gas-phase DEA channel Sc(SH)₂ + e⁻ → Sc(SH) + SH⁻
functional: ωB97M-V//ωB97X-D3(BJ)
remark: not checked against measurements; a ground state's spin is unsure; spin-contaminated
0 K thermochemical threshold energy: 1.47 eV

gas-phase dissociative ionization e⁻ + Ru(EtCp)Me(CO) → Ru(EtCp)Me + CO⁺ + 2 e⁻
functional: B2GP-PLYP-D3(BJ)//ωB97X-D3(BJ)
remark: not checked against measurements
0 K thermochemical threshold energy: 16.16 eV

gas-phase dissociative ionization e⁻ + PhOMe → C7H7O⁺ (SMILES [CH2]Oc1ccccc1) + H + 2 e⁻, parent molecule: anisole
functional: ωB97M-V//ωB97X-D3(BJ)
0 K thermochemical threshold energy: 10.98 eV

gas-phase dissociative ionization e⁻ + PbMe → Pb + CH3⁺ + 2 e⁻
functional: B2GP-PLYP-D3(BJ)//ωB97X-D3(BJ)
remark: not checked against measurements; an atom's spin-orbit lowering may be too small
0 K thermochemical threshold energy: 11.36 eV

the gas-phase dissociative ionization e⁻ + Mn(O2CH)2 → Mn(O2CH)⁺ + O2CH + 2 e⁻
functional: r²SCAN-D4//ωB97X-D3(BJ)
remark: not checked against measurements
0 K thermochemical threshold energy: 11.98 eV

gas-phase dissociative ionization e⁻ + AlH(OEt) → Al(OEt) + H⁺ + 2 e⁻
functional: CCSD(T)//ωB97X-D3(BJ)
remark: not checked against measurements
0 K thermochemical threshold energy: 15.02 eV

gas-phase ion-pair formation e⁻ + GaH(NMe3) → Ga(NMe3)⁺ + H⁻ + e⁻
functional: r²SCAN-D4//ωB97X-D3(BJ)
remark: not checked against measurements
0 K thermochemical threshold energy: 6.99 eV

dissociative (e,2e) ionization of gas-phase GaCl₂(OH₂) to H₂O⁺ and neutral GaCl₂
functional: B2GP-PLYP-D3(BJ)//ωB97X-D3(BJ)
remark: not checked against measurements
0 K thermochemical threshold energy: 13.05 eV

gas-phase dissociative ionization e⁻ + GeMe(OH) → Ge(OH)⁺ + CH3 + 2 e⁻
functional: PBE0-D3(BJ)//ωB97X-D3(BJ)
remark: not checked against measurements
0 K thermochemical threshold energy: 9.64 eV

gas-phase dissociative ionization e⁻ + NiF(dmap) → Ni(dmap) + F⁺ + 2 e⁻, dmap: 1-dimethylamino-2-propoxo
functional: B2GP-PLYP-D3(BJ)//ωB97X-D3(BJ)
remark: not checked against measurements; spin-contaminated; an electronic state is unsure
0 K thermochemical threshold energy: 23.30 eV

gas-phase electron-impact dissociative ionization e + TaO(OH)₃ → Ta(OH)₃⁺ + O + 2e
functional: PBE0-D3(BJ)//ωB97X-D3(BJ)
remark: not checked against measurements
0 K thermochemical threshold energy: 14.19 eV

gas-phase dissociative electron attachment e⁻ + CoCp(N2) → Co(N2)⁻ + Cp
functional: B2GP-PLYP-D3(BJ)//ωB97X-D3(BJ)
remark: not checked against measurements; spin-contaminated
0 K thermochemical threshold energy: 3.14 eV

dissociative (e,2e) ionization of gas-phase GeF₂(NH₂)₂ to NH₂⁺ and neutral GeF₂(NH₂)
functional: PBE0-D3(BJ)//ωB97X-D3(BJ)
remark: not checked against measurements
0 K thermochemical threshold energy: 14.76 eV

the gas-phase dissociative electron attachment e⁻ + SnMe3(NH2) → SnMe2(NH2) + CH3⁻
functional: B2GP-PLYP-D3(BJ)//ωB97X-D3(BJ)
remark: not checked against measurements
0 K thermochemical threshold energy: 2.84 eV

gas-phase dissociative ionization e⁻ + SiCl3(NEtMe) → SiCl3⁺ + NEtMe + 2 e⁻
functional: ωB97M-V//ωB97X-D3(BJ)
remark: not checked against measurements
0 K thermochemical threshold energy: 11.95 eV

gas-phase dissociative electron attachment e⁻ + nPrCOOH → CH3CH2CH2CO⁻ + OH, parent molecule: butyric acid
functional: PBE0-D3(BJ)//ωB97X-D3(BJ)
remark: not checked against measurements
0 K thermochemical threshold energy: 4.33 eV

gas-phase dissociative electron attachment e⁻ + SnMe3(OiPr) → SnMe2(OiPr) + CH3⁻
functional: B2GP-PLYP-D3(BJ)//ωB97X-D3(BJ)
remark: not checked against measurements
0 K thermochemical threshold energy: 2.91 eV

gas-phase dissociative ionization e⁻ + MoO2Cl2(NHMe2) → MoO2Cl(NHMe2) + Cl⁺ + 2 e⁻
functional: ωB97M-V//ωB97X-D3(BJ)
remark: not checked against measurements
0 K thermochemical threshold energy: 16.21 eV

gas-phase dissociative electron attachment e⁻ + ZrF(NMe2) → Zr(NMe2) + F⁻
functional: ωB97M-V//ωB97X-D3(BJ)
remark: not checked against measurements; a ground state's spin is unsure
0 K thermochemical threshold energy: 3.27 eV

the gas-phase dissociative electron attachment e⁻ + AlMe3(OMe2) → AlMe2(OMe2)⁻ (as loosely held pieces) + CH3
functional: ωB97M-V//ωB97X-D3(BJ)
remark: not checked against measurements
0 K thermochemical threshold energy: 3.37 eV

negative-ion formation pathway Au(OH) + e⁻ → OH⁻ + Au in the gas phase
functional: PBE0-D3(BJ)//ωB97X-D3(BJ)
remark: not checked against measurements
0 K thermochemical threshold energy: 0.67 eV

dissociative (e,2e) ionization of gas-phase SbH₂(NH₂) to NH₂⁺ and neutral SbH₂
functional: ωB97M-V//ωB97X-D3(BJ)
remark: not checked against measurements
0 K thermochemical threshold energy: 13.64 eV

gas-phase dissociative electron attachment e⁻ + BMe2(CH2tBu) → BMe2⁻ + CH2tBu
functional: ωB97M-V//ωB97X-D3(BJ)
remark: not checked against measurements
0 K thermochemical threshold energy: 4.26 eV

electron-attachment-induced H₂O loss from gas-phase AlCl₃(OH₂) giving AlCl₃⁻
functional: CCSD(T)//ωB97X-D3(BJ)
remark: not checked against measurements
0 K thermochemical threshold energy: -0.22 eV

the gas-phase dissociative ionization e⁻ + Ag(Me-amd) → Ag + Me-amd⁺ (rearranged) + 2 e⁻, Me-amd: N,N'-dimethylacetamidinato
functional: PBE0-D3(BJ)//ωB97X-D3(BJ)
remark: not checked against measurements
0 K thermochemical threshold energy: 9.94 eV

gas-phase dissociative ionization e⁻ + Ti(NH2)(NMe2)2 → Ti(NMe2)2 + NH2⁺ + 2 e⁻
functional: PBE0-D3(BJ)//ωB97X-D3(BJ)
remark: not checked against measurements
0 K thermochemical threshold energy: 15.08 eV

gas-phase electron-impact dissociative ionization e + PO₂F → POF⁺ + O + 2e
functional: ωB97M-V//ωB97X-D3(BJ)
remark: not checked against measurements
0 K thermochemical threshold energy: 16.51 eV

gas-phase dipolar dissociation e⁻ + GeF₃(NH₂) → GeF₃⁻ + NH₂⁺ + e⁻
functional: r²SCAN-D4//ωB97X-D3(BJ)
remark: not checked against measurements
0 K thermochemical threshold energy: 11.07 eV

the gas-phase dissociative electron attachment e⁻ + Al(OiPr)3 → Al(OiPr)2 + OiPr⁻
functional: r²SCAN-D4//ωB97X-D3(BJ)
remark: not checked against measurements
0 K thermochemical threshold energy: 3.05 eV

loss of F⁻ from GeF₄(NH₃) on gas-phase electron attachment to leave neutral GeF₃(NH₃)
functional: PBE0-D3(BJ)//ωB97X-D3(BJ)
remark: not checked against measurements
0 K thermochemical threshold energy: 1.94 eV

electron-impact polar dissociation of MnBr gas to Br⁻ + Mn⁺
functional: PBE0-D3(BJ)//ωB97X-D3(BJ)
remark: not checked against measurements
0 K thermochemical threshold energy: 7.05 eV

dissociative electron attachment to gas-phase TeOF yielding TeO⁻ + F
functional: B2GP-PLYP-D3(BJ)//ωB97X-D3(BJ)
remark: not checked against measurements
0 K thermochemical threshold energy: 2.04 eV